Relaxed structures from a DFT study of these cases:
- a Se vacancy with added F near the interface of h-BN on monolayer WSe2
- a Se vacancy near the interface of h-BN on monolayer WSe2

They can include metastable forms and reference structures, such as a clean host or a free molecule. Learned potentials proposed many of the starting structures, and made any amorphous part.

A periodic cell (B84N84Se31W16, charge -4), relaxed in r2SCAN+rVV10:
215
Lattice="13.1978 0 0 0 11.4296 0 0 0 16.7688" pbc="T T T"
Se 4.3 0.356 1.447
Se 7.666 0.329 1.484
Se 0.994 0.358 1.543
Se 5.958 3.293 1.471
Se 10.922 0.381 1.617
Se 2.729 3.171 1.618
Se 12.589 3.255 1.557
Se 1.039 6.073 1.602
Se 4.334 6.076 1.585
Se 7.625 6.103 1.607
Se 10.938 6.096 1.605
Se 2.652 8.927 1.553
Se 12.56 8.937 1.606
Se 5.953 9.021 1.624
Se 9.263 8.959 1.628
Se 9.229 3.205 1.665
W 2.678 10.863 3.133
W 0.985 2.233 3.228
W 4.548 2.167 3.186
W 7.425 2.177 3.216
W 2.703 5.12 3.247
W 4.272 7.985 3.233
W 5.985 11.103 3.193
W 10.998 2.302 3.26
W 5.979 5.115 3.255
W 12.588 5.126 3.268
W 9.287 5.181 3.269
W 1.035 7.993 3.257
W 7.606 8.009 3.265
W 10.92 7.992 3.279
W 9.252 10.877 3.27
W 12.591 10.852 3.26
Se 2.777 3.09 4.816
Se 9.201 3.185 4.835
Se 5.9 9.104 4.831
Se 1.119 0.355 4.893
Se 10.935 0.394 4.919
Se 12.617 3.235 4.948
Se 1.065 6.072 4.921
Se 4.329 6.085 4.912
Se 7.608 6.097 4.926
Se 10.939 6.083 4.944
Se 12.583 8.948 4.927
Se 2.703 9.037 4.884
Se 9.247 8.966 4.925
Se 7.579 0.375 5.006
Se 5.947 3.211 5.003
B 2.69 0.419 8.28
N 4.104 0.691 8.285
B 0.334 1.235 8.323
B 6.933 1.234 8.338
N 1.748 1.508 8.31
B 4.577 2.052 8.309
B 2.221 2.869 8.299
B 8.818 2.868 8.349
N 3.635 3.14 8.332
B 6.461 3.683 8.333
B 13.06 3.683 8.329
N 1.276 3.957 8.33
B 4.105 4.5 8.323
B 10.703 4.5 8.348
B 1.747 5.317 8.338
N 3.161 5.588 8.345
B 5.99 6.133 8.349
B 3.634 6.949 8.328
N 5.047 7.223 8.341
N 2.691 8.037 8.35
B 5.519 8.583 8.311
B 12.118 8.584 8.349
B 3.162 9.398 8.299
N 4.575 9.671 8.306
B 0.805 10.215 8.322
B 7.404 10.216 8.331
N 2.219 10.488 8.31
B 5.048 11.031 8.293
N 6.46 11.303 8.342
N 13.059 11.303 8.344
B 9.289 0.42 8.364
N 10.703 0.691 8.402
N 8.347 1.508 8.373
B 11.175 2.051 8.37
N 5.99 2.321 8.358
N 12.589 2.322 8.367
N 10.234 3.14 8.375
N 7.875 3.957 8.362
N 5.519 4.773 8.351
N 12.118 4.773 8.354
B 8.345 5.317 8.361
N 9.76 5.589 8.37
B 12.589 6.134 8.357
N 0.804 6.406 8.39
N 7.403 6.406 8.397
B 10.232 6.949 8.358
N 11.646 7.223 8.371
B 1.277 7.766 8.359
B 7.875 7.766 8.365
N 9.29 8.037 8.382
N 0.335 8.855 8.368
N 6.934 8.855 8.351
B 9.76 9.399 8.351
N 11.174 9.671 8.361
N 8.819 10.488 8.363
B 11.645 11.033 8.354
N 2.683 0.428 11.591
N 9.282 0.428 11.624
B 4.097 0.7 11.593
B 10.696 0.7 11.625
N 0.326 1.244 11.611
N 6.925 1.245 11.608
B 1.74 1.517 11.6
B 8.339 1.517 11.619
N 4.568 2.061 11.593
N 11.167 2.061 11.626
B 5.982 2.333 11.603
B 12.581 2.333 11.619
N 2.212 2.877 11.602
N 8.81 2.877 11.625
B 3.626 3.149 11.599
B 10.224 3.149 11.628
N 6.454 3.694 11.612
N 13.053 3.694 11.621
B 1.269 3.966 11.612
B 7.868 3.966 11.622
N 4.097 4.51 11.605
N 10.696 4.51 11.632
B 5.511 4.782 11.61
B 12.11 4.782 11.628
N 1.74 5.326 11.615
N 8.339 5.327 11.628
B 3.155 5.598 11.61
B 9.753 5.599 11.632
N 5.982 6.143 11.616
N 12.581 6.143 11.628
B 0.798 6.415 11.62
B 7.396 6.415 11.622
N 3.626 6.959 11.609
N 10.225 6.959 11.634
B 5.04 7.232 11.61
B 11.639 7.231 11.63
N 1.269 7.776 11.616
N 7.868 7.776 11.624
B 2.683 8.048 11.608
B 9.282 8.048 11.629
N 5.511 8.592 11.606
N 12.11 8.592 11.627
B 0.326 8.864 11.618
B 6.925 8.864 11.614
N 3.154 9.409 11.599
N 9.753 9.409 11.628
B 4.569 9.681 11.598
B 11.167 9.681 11.627
N 0.798 10.225 11.61
N 7.396 10.225 11.613
B 2.212 10.497 11.599
B 8.81 10.497 11.622
N 5.04 11.041 11.592
N 11.639 11.041 11.624
B 6.454 11.314 11.603
B 13.053 11.313 11.615
N 4.094 0.702 14.805
B 4.566 2.061 14.845
N 5.981 2.333 14.842
B 2.683 0.43 14.865
B 9.279 0.43 14.893
N 10.693 0.702 14.863
B 0.325 1.245 14.895
B 6.923 1.245 14.876
N 1.739 1.518 14.872
N 8.337 1.519 14.877
B 11.166 2.062 14.89
N 12.58 2.333 14.88
B 2.211 2.879 14.895
B 8.809 2.879 14.909
N 3.625 3.151 14.853
N 10.224 3.151 14.891
B 6.451 3.694 14.893
B 13.051 3.694 14.915
N 1.267 3.967 14.893
N 7.865 3.967 14.896
B 4.095 4.51 14.89
B 10.694 4.511 14.923
N 5.509 4.784 14.875
N 12.108 4.784 14.911
B 1.738 5.327 14.896
B 8.335 5.328 14.908
N 3.151 5.599 14.882
N 9.75 5.599 14.909
B 5.98 6.144 14.89
B 12.58 6.145 14.908
N 0.795 6.417 14.863
N 7.394 6.417 14.865
B 3.624 6.96 14.891
B 10.222 6.96 14.919
N 5.038 7.234 14.882
N 11.637 7.233 14.904
B 1.268 7.777 14.879
B 7.865 7.777 14.891
N 2.681 8.047 14.86
N 9.28 8.048 14.891
B 5.51 8.595 14.899
B 12.109 8.594 14.915
N 0.326 8.866 14.88
N 6.925 8.866 14.876
B 3.153 9.409 14.886
B 9.751 9.41 14.914
N 4.566 9.682 14.871
N 11.165 9.682 14.903
B 0.796 10.226 14.896
B 7.394 10.227 14.898
N 2.21 10.499 14.873
N 8.809 10.498 14.89
B 5.036 11.044 14.864
B 11.636 11.043 14.898
N 6.451 11.314 14.86
N 13.05 11.314 14.882

A periodic cell (B84N84Se31W16, charge -3, net moment 1 μB), relaxed in r2SCAN+rVV10:
215
Lattice="13.1978 0 0 0 11.4296 0 0 0 16.7688" pbc="T T T"
Se 4.828 1.336 1.419
Se 3.152 4.184 1.489
Se 6.465 4.188 1.532
Se 6.507 9.861 1.489
Se 1.559 1.281 1.615
Se 8.053 1.275 1.614
Se 11.408 1.307 1.61
Se 9.763 4.169 1.588
Se 13.062 4.159 1.604
Se 1.509 7.037 1.604
Se 4.789 7.032 1.594
Se 8.11 7.031 1.6
Se 11.41 7.034 1.616
Se 3.16 9.889 1.576
Se 9.764 9.882 1.632
Se 13.076 9.894 1.62
W 4.773 3.194 3.105
W 6.254 0.225 3.176
W 3.387 0.356 3.217
W 1.587 3.244 3.224
W 8.077 3.243 3.222
W 3.139 6.002 3.237
W 6.451 6.056 3.232
W 4.885 8.991 3.216
W 9.747 0.362 3.267
W 13.065 0.36 3.272
W 11.397 3.211 3.266
W 9.751 6.065 3.266
W 13.066 6.071 3.267
W 1.529 8.937 3.268
W 8.069 8.938 3.265
W 11.434 8.935 3.286
Se 7.93 1.283 4.829
Se 1.663 1.3 4.863
Se 11.401 1.317 4.938
Se 3.238 4.076 4.911
Se 6.377 4.093 4.856
Se 13.096 4.142 4.903
Se 9.727 4.152 4.918
Se 1.537 7.012 4.92
Se 4.793 7.038 4.862
Se 8.077 7.013 4.917
Se 11.409 7.014 4.934
Se 3.244 9.931 4.917
Se 9.742 9.888 4.925
Se 13.095 9.9 4.944
Se 6.419 9.914 4.984
B 2.551 0.164 8.333
N 3.965 0.436 8.308
B 6.794 0.981 8.322
B 4.437 1.797 8.295
B 11.036 1.797 8.344
N 5.851 2.069 8.297
B 2.08 2.612 8.339
B 8.679 2.612 8.335
N 3.494 2.885 8.327
B 6.322 3.43 8.3
B 12.922 3.43 8.346
N 7.737 3.702 8.325
B 3.965 4.246 8.319
B 10.564 4.246 8.347
N 5.378 4.518 8.333
B 1.609 5.062 8.339
B 8.207 5.063 8.333
N 3.022 5.336 8.347
B 5.85 5.879 8.347
B 3.495 6.696 8.35
B 1.138 7.511 8.347
B 3.023 9.145 8.332
N 4.438 9.416 8.345
B 0.666 9.961 8.347
B 7.264 9.961 8.345
N 2.079 10.234 8.35
B 4.909 10.777 8.316
N 6.322 11.051 8.346
B 9.149 0.164 8.358
N 10.564 0.436 8.364
B 0.196 0.982 8.359
N 1.609 1.252 8.379
N 8.208 1.253 8.369
N 12.451 2.07 8.362
N 10.094 2.885 8.351
N 1.138 3.702 8.351
N 11.977 4.519 8.368
N 9.621 5.336 8.362
B 12.449 5.879 8.372
N 0.665 6.15 8.365
N 7.264 6.15 8.355
B 10.094 6.696 8.371
N 4.908 6.967 8.384
N 11.507 6.968 8.41
B 7.736 7.511 8.35
N 2.552 7.785 8.354
N 9.151 7.785 8.369
B 5.38 8.327 8.354
B 11.979 8.327 8.373
N 0.195 8.6 8.367
N 6.794 8.599 8.366
B 9.621 9.145 8.356
N 11.037 9.416 8.368
N 8.678 10.233 8.369
B 11.507 10.778 8.354
N 12.921 11.051 8.367
N 2.547 0.168 11.606
N 9.146 0.168 11.619
B 3.961 0.44 11.599
B 10.56 0.44 11.626
N 0.19 0.985 11.622
N 6.789 0.985 11.6
B 1.605 1.257 11.611
B 8.203 1.257 11.61
N 4.433 1.801 11.592
N 11.031 1.801 11.626
B 5.847 2.073 11.596
B 12.445 2.073 11.624
N 2.076 2.617 11.608
N 8.675 2.618 11.612
B 3.49 2.89 11.599
B 10.089 2.889 11.621
N 6.318 3.434 11.597
N 12.917 3.434 11.624
B 1.133 3.706 11.617
B 7.732 3.706 11.608
N 3.961 4.25 11.601
N 10.56 4.25 11.626
B 5.375 4.522 11.6
B 11.974 4.522 11.628
N 1.604 5.067 11.617
N 8.203 5.067 11.615
B 3.019 5.339 11.61
B 9.617 5.339 11.624
N 5.847 5.883 11.606
N 12.446 5.883 11.631
B 0.662 6.155 11.625
B 7.26 6.155 11.613
N 3.49 6.699 11.611
N 10.089 6.699 11.63
B 4.904 6.972 11.608
B 11.503 6.971 11.632
N 1.133 7.516 11.625
N 7.732 7.516 11.619
B 2.547 7.788 11.616
B 9.146 7.788 11.626
N 5.375 8.332 11.609
N 11.974 8.332 11.634
B 0.191 8.604 11.628
B 6.789 8.604 11.613
N 3.018 9.149 11.612
N 9.617 9.149 11.629
B 4.433 9.421 11.606
B 11.031 9.421 11.632
N 0.662 9.965 11.624
N 7.261 9.965 11.612
B 2.076 10.237 11.614
B 8.675 10.237 11.62
N 4.904 10.781 11.6
N 11.503 10.781 11.631
B 6.318 11.054 11.603
B 12.917 11.054 11.626
N 3.961 0.435 14.84
N 1.606 1.252 14.843
N 8.205 1.252 14.842
N 5.849 2.07 14.843
N 4.905 6.967 14.834
B 2.548 0.164 14.862
B 9.146 0.164 14.889
N 10.561 0.435 14.904
B 0.193 0.981 14.895
B 6.791 0.981 14.857
B 4.434 1.796 14.861
B 11.033 1.796 14.916
N 12.447 2.07 14.902
B 2.078 2.612 14.873
B 8.676 2.612 14.884
N 3.491 2.884 14.853
N 10.09 2.884 14.898
B 6.319 3.429 14.871
B 12.919 3.43 14.91
N 1.135 3.701 14.887
N 7.734 3.701 14.875
B 3.962 4.245 14.87
B 10.561 4.246 14.91
N 5.375 4.518 14.854
N 11.974 4.518 14.895
B 1.606 5.062 14.895
B 8.204 5.062 14.897
N 3.019 5.336 14.863
N 9.618 5.336 14.893
B 5.847 5.878 14.866
B 12.446 5.878 14.897
N 0.663 6.15 14.894
N 7.261 6.15 14.878
B 3.492 6.696 14.87
B 10.09 6.696 14.898
N 11.504 6.967 14.872
B 1.135 7.511 14.909
B 7.733 7.511 14.896
N 2.549 7.784 14.883
N 9.148 7.784 14.896
B 5.377 8.327 14.867
B 11.976 8.327 14.908
N 0.192 8.599 14.905
N 6.791 8.599 14.869
B 3.02 9.145 14.89
B 9.618 9.145 14.913
N 4.435 9.416 14.866
N 11.034 9.416 14.913
B 0.663 9.961 14.908
B 7.261 9.961 14.886
N 2.076 10.233 14.874
N 8.675 10.233 14.886
B 4.905 10.777 14.866
B 11.504 10.777 14.922
N 6.319 11.05 14.853
N 12.918 11.05 14.903

A periodic cell (B84N84Se31W16, charge -3, net moment 1 μB), relaxed in r2SCAN+rVV10:
215
Lattice="13.1978 0 0 0 11.4296 0 0 0 16.7688" pbc="T T T"
Se 4.199 0.483 1.432
Se 2.506 3.395 1.494
Se 5.841 9.033 1.533
Se 0.862 0.495 1.58
Se 7.487 0.477 1.554
Se 10.772 0.493 1.616
Se 5.743 3.306 1.61
Se 9.086 3.366 1.572
Se 12.398 3.353 1.621
Se 0.869 6.229 1.612
Se 4.147 6.21 1.603
Se 7.448 6.191 1.605
Se 10.756 6.218 1.624
Se 2.522 9.136 1.62
Se 9.121 9.058 1.616
Se 12.433 9.08 1.626
W 5.779 10.946 3.126
W 3.939 2.283 3.18
W 0.946 2.433 3.23
W 7.467 2.365 3.229
W 5.785 5.239 3.25
W 4.213 8.147 3.234
W 2.613 11.175 3.226
W 10.695 2.412 3.263
W 2.502 5.219 3.261
W 9.09 5.245 3.273
W 12.415 5.273 3.273
W 0.881 8.132 3.274
W 7.441 8.107 3.259
W 10.779 8.125 3.284
W 9.104 10.973 3.26
W 12.428 10.986 3.278
Se 5.687 3.221 4.826
Se 0.941 0.541 4.936
Se 7.349 0.468 4.873
Se 10.753 0.506 4.929
Se 9.058 3.344 4.939
Se 12.42 3.334 4.891
Se 0.884 6.213 4.935
Se 4.155 6.223 4.902
Se 7.422 6.193 4.927
Se 10.754 6.205 4.934
Se 9.096 9.069 4.925
Se 12.444 9.086 4.944
Se 2.585 9.21 4.872
Se 5.783 9.151 4.906
Se 2.521 3.303 4.987
B 2.732 0.389 8.3
N 4.147 0.661 8.287
B 0.377 1.205 8.343
B 6.976 1.204 8.316
N 1.791 1.478 8.336
N 8.39 1.478 8.347
B 4.619 2.022 8.303
N 6.034 2.292 8.328
B 2.262 2.839 8.331
B 8.861 2.838 8.345
N 3.677 3.11 8.34
B 6.503 3.654 8.327
B 4.147 4.47 8.331
N 5.561 4.744 8.339
B 3.676 6.919 8.338
N 5.09 7.192 8.346
B 5.561 8.553 8.321
N 6.976 8.824 8.35
B 3.203 9.369 8.311
N 4.617 9.641 8.316
B 0.848 10.186 8.337
B 7.447 10.185 8.329
N 2.261 10.459 8.325
B 5.089 11.001 8.294
N 6.503 11.273 8.325
B 9.333 0.39 8.358
N 10.746 0.661 8.406
B 11.218 2.021 8.375
N 12.632 2.293 8.376
N 10.276 3.11 8.372
B 13.103 3.654 8.358
N 1.318 3.927 8.371
N 7.917 3.927 8.359
B 10.746 4.471 8.36
N 12.16 4.744 8.372
B 1.789 5.287 8.37
B 8.388 5.287 8.37
N 3.203 5.558 8.36
N 9.802 5.559 8.377
B 6.033 6.104 8.351
B 12.632 6.104 8.376
N 0.848 6.376 8.411
N 7.446 6.376 8.4
B 10.275 6.919 8.365
N 11.689 7.193 8.376
B 1.32 7.736 8.368
B 7.918 7.736 8.368
N 2.733 8.007 8.352
N 9.332 8.007 8.378
B 12.161 8.554 8.359
N 0.378 8.825 8.369
B 9.803 9.369 8.355
N 11.217 9.642 8.371
N 8.861 10.459 8.355
B 11.688 11.003 8.371
N 13.102 11.274 8.361
N 2.731 0.395 11.597
N 9.329 0.395 11.624
B 4.145 0.667 11.595
B 10.744 0.667 11.629
N 0.374 1.212 11.619
N 6.973 1.212 11.605
B 1.788 1.484 11.607
B 8.387 1.484 11.617
N 4.616 2.028 11.594
N 11.215 2.028 11.631
B 6.03 2.3 11.602
B 12.629 2.3 11.627
N 2.259 2.844 11.609
N 8.858 2.844 11.624
B 3.673 3.116 11.603
B 10.272 3.116 11.631
N 6.502 3.661 11.611
N 13.1 3.661 11.629
B 1.317 3.933 11.621
B 7.915 3.933 11.621
N 4.145 4.477 11.61
N 10.744 4.477 11.636
B 5.559 4.749 11.612
B 12.158 4.749 11.635
N 1.788 5.294 11.624
N 8.387 5.294 11.628
B 3.202 5.566 11.617
B 9.801 5.566 11.634
N 6.03 6.11 11.617
N 12.629 6.11 11.637
B 0.846 6.382 11.63
B 7.444 6.382 11.623
N 3.673 6.926 11.616
N 10.272 6.926 11.638
B 5.087 7.199 11.613
B 11.687 7.199 11.637
N 1.317 7.743 11.626
N 7.916 7.743 11.625
B 2.731 8.015 11.616
B 9.329 8.015 11.632
N 5.559 8.559 11.608
N 12.158 8.559 11.635
B 0.374 8.831 11.627
B 6.973 8.831 11.614
N 3.202 9.376 11.606
N 9.801 9.376 11.631
B 4.616 9.648 11.601
B 11.215 9.648 11.633
N 0.845 10.192 11.619
N 7.444 10.192 11.612
B 2.259 10.464 11.606
B 8.858 10.464 11.622
N 5.088 11.008 11.593
N 11.687 11.008 11.63
B 6.501 11.281 11.602
B 13.101 11.281 11.623
N 4.148 0.666 14.799
B 4.619 2.025 14.847
B 2.735 0.394 14.859
B 9.333 0.395 14.895
N 10.747 0.666 14.867
B 0.378 1.209 14.898
B 6.975 1.21 14.882
N 1.792 1.482 14.869
N 8.39 1.483 14.884
B 11.219 2.026 14.894
N 6.033 2.297 14.858
N 12.633 2.297 14.888
B 2.263 2.843 14.881
B 8.861 2.843 14.905
N 3.678 3.114 14.856
N 10.276 3.115 14.897
B 6.503 3.658 14.896
B 13.103 3.659 14.905
N 1.319 3.932 14.878
N 7.917 3.932 14.891
B 4.148 4.475 14.89
B 10.747 4.475 14.919
N 5.562 4.748 14.887
N 12.161 4.749 14.908
B 1.79 5.292 14.885
B 8.388 5.292 14.897
N 3.204 5.563 14.882
N 9.803 5.563 14.906
B 6.033 6.109 14.89
B 12.633 6.109 14.907
N 0.848 6.381 14.866
N 7.447 6.381 14.862
B 3.676 6.924 14.898
B 10.275 6.924 14.92
N 5.091 7.198 14.887
N 11.69 7.198 14.915
B 1.321 7.741 14.894
B 7.918 7.741 14.888
N 2.734 8.012 14.882
N 9.333 8.012 14.897
B 5.562 8.558 14.893
B 12.162 8.558 14.924
N 0.378 8.83 14.902
N 6.977 8.83 14.877
B 3.205 9.374 14.892
B 9.803 9.374 14.917
N 4.618 9.646 14.868
N 11.217 9.646 14.91
B 0.849 10.191 14.906
B 7.447 10.191 14.894
N 2.263 10.463 14.877
N 8.861 10.463 14.898
B 5.089 11.008 14.853
B 11.689 11.007 14.9
N 6.503 11.278 14.863
N 13.103 11.278 14.891

A periodic cell (B84N84Se31W16, charge -2), relaxed in r2SCAN+rVV10:
215
Lattice="13.1978 0 0 0 11.4296 0 0 0 16.7688" pbc="T T T"
Se 4.2 0.452 1.414
Se 7.493 0.45 1.546
Se 5.845 9.002 1.54
Se 0.868 0.472 1.581
Se 10.775 0.467 1.612
Se 2.503 3.345 1.558
Se 5.749 3.285 1.607
Se 9.096 3.328 1.593
Se 12.387 3.356 1.591
Se 0.879 6.211 1.615
Se 4.16 6.179 1.594
Se 7.457 6.162 1.604
Se 10.762 6.196 1.622
Se 9.129 9.034 1.61
Se 2.526 9.12 1.625
Se 12.434 9.055 1.631
W 5.777 10.936 3.111
W 3.991 2.211 3.196
W 7.451 2.328 3.229
W 0.85 2.399 3.234
W 4.208 8.103 3.233
W 2.616 11.176 3.223
W 10.749 2.386 3.263
W 2.519 5.22 3.264
W 5.792 5.212 3.253
W 9.101 5.225 3.273
W 12.422 5.247 3.274
W 0.891 8.116 3.277
W 7.461 8.081 3.256
W 10.775 8.1 3.284
W 9.108 10.944 3.257
W 12.436 10.968 3.279
Se 5.699 3.199 4.845
Se 7.348 0.436 4.873
Se 0.94 0.53 4.936
Se 10.755 0.48 4.931
Se 2.505 3.256 4.933
Se 9.069 3.304 4.916
Se 12.407 3.335 4.92
Se 0.893 6.196 4.938
Se 4.168 6.198 4.913
Se 7.432 6.167 4.929
Se 10.759 6.184 4.937
Se 9.101 9.047 4.928
Se 5.786 9.13 4.886
Se 12.443 9.062 4.944
Se 2.599 9.198 4.867
B 2.731 0.395 8.301
N 4.145 0.667 8.285
B 0.375 1.211 8.346
B 6.974 1.21 8.32
N 1.789 1.484 8.332
N 8.388 1.484 8.346
B 4.617 2.027 8.302
N 6.032 2.298 8.327
B 2.26 2.845 8.328
B 8.859 2.844 8.347
N 3.675 3.116 8.328
B 6.502 3.66 8.328
B 4.145 4.476 8.328
N 5.559 4.749 8.335
B 3.674 6.925 8.34
N 5.088 7.198 8.345
B 5.559 8.559 8.325
N 6.975 8.831 8.348
B 3.202 9.375 8.315
N 4.616 9.647 8.314
B 0.846 10.192 8.342
B 7.445 10.192 8.332
N 2.259 10.464 8.323
B 5.088 11.007 8.296
N 6.502 11.279 8.325
B 9.331 0.396 8.361
N 10.744 0.667 8.404
B 11.216 2.027 8.378
N 12.63 2.299 8.375
N 10.274 3.116 8.37
B 13.101 3.66 8.36
N 1.316 3.933 8.362
N 7.916 3.933 8.354
B 10.744 4.477 8.363
N 12.158 4.75 8.37
B 1.788 5.293 8.368
B 8.386 5.293 8.371
N 3.202 5.565 8.354
N 9.801 5.565 8.377
B 6.031 6.11 8.352
B 12.631 6.11 8.379
N 0.846 6.382 8.407
N 7.444 6.382 8.397
B 10.273 6.926 8.37
N 11.687 7.199 8.376
B 1.318 7.742 8.37
B 7.916 7.742 8.37
N 2.731 8.013 8.351
N 9.331 8.014 8.379
B 12.159 8.559 8.364
N 0.376 8.831 8.369
B 9.801 9.375 8.36
N 11.215 9.648 8.372
N 8.859 10.465 8.354
B 11.686 11.009 8.374
N 13.1 11.28 8.36
N 2.729 0.402 11.597
N 9.328 0.402 11.624
B 4.144 0.674 11.594
B 10.742 0.674 11.628
N 0.373 1.218 11.619
N 6.972 1.218 11.604
B 1.787 1.491 11.608
B 8.386 1.491 11.617
N 4.615 2.035 11.594
N 11.214 2.035 11.631
B 6.029 2.307 11.601
B 12.628 2.307 11.627
N 2.258 2.851 11.609
N 8.857 2.851 11.624
B 3.672 3.123 11.603
B 10.271 3.123 11.631
N 6.5 3.668 11.611
N 13.099 3.668 11.63
B 1.316 3.94 11.621
B 7.914 3.94 11.621
N 4.144 4.484 11.61
N 10.743 4.484 11.636
B 5.558 4.756 11.612
B 12.157 4.756 11.635
N 1.787 5.3 11.624
N 8.386 5.3 11.629
B 3.201 5.573 11.617
B 9.8 5.572 11.635
N 6.029 6.117 11.617
N 12.628 6.117 11.637
B 0.844 6.389 11.63
B 7.443 6.389 11.623
N 3.672 6.933 11.616
N 10.271 6.933 11.638
B 5.086 7.205 11.613
B 11.685 7.205 11.638
N 1.316 7.75 11.626
N 7.914 7.75 11.624
B 2.73 8.022 11.616
B 9.328 8.022 11.632
N 5.558 8.566 11.608
N 12.157 8.566 11.636
B 0.373 8.838 11.627
B 6.972 8.838 11.614
N 3.201 9.383 11.606
N 9.8 9.383 11.631
B 4.615 9.655 11.601
B 11.214 9.655 11.633
N 0.844 10.199 11.619
N 7.443 10.199 11.611
B 2.258 10.471 11.606
B 8.857 10.471 11.622
N 5.086 11.015 11.592
N 11.685 11.015 11.63
B 6.5 11.287 11.601
B 13.099 11.287 11.623
N 4.147 0.674 14.801
B 4.619 2.033 14.848
B 5.089 11.015 14.848
B 2.735 0.402 14.857
B 9.332 0.402 14.891
N 10.746 0.674 14.868
B 0.377 1.217 14.894
B 6.975 1.218 14.877
N 1.791 1.49 14.873
N 8.39 1.491 14.885
B 11.218 2.034 14.891
N 6.033 2.305 14.86
N 12.632 2.305 14.89
B 2.262 2.851 14.885
B 8.861 2.851 14.903
N 3.677 3.122 14.868
N 10.276 3.123 14.899
B 6.503 3.666 14.895
B 13.103 3.667 14.905
N 1.318 3.939 14.888
N 7.917 3.939 14.896
B 4.147 4.483 14.894
B 10.746 4.483 14.917
N 5.561 4.756 14.892
N 12.16 4.756 14.911
B 1.79 5.3 14.888
B 8.388 5.3 14.897
N 3.204 5.571 14.888
N 9.803 5.571 14.907
B 6.033 6.117 14.89
B 12.632 6.117 14.907
N 0.848 6.389 14.872
N 7.447 6.389 14.865
B 3.676 6.932 14.897
B 10.275 6.932 14.916
N 5.09 7.205 14.889
N 11.689 7.205 14.915
B 1.32 7.749 14.893
B 7.918 7.749 14.885
N 2.734 8.02 14.883
N 9.332 8.02 14.896
B 5.561 8.566 14.889
B 12.161 8.566 14.919
N 0.378 8.838 14.902
N 6.976 8.838 14.877
B 3.204 9.382 14.888
B 9.803 9.382 14.911
N 4.618 9.654 14.868
N 11.217 9.654 14.909
B 0.849 10.198 14.902
B 7.446 10.198 14.889
N 2.262 10.471 14.879
N 8.861 10.471 14.898
B 11.688 11.015 14.896
N 6.503 11.286 14.861
N 13.102 11.286 14.89
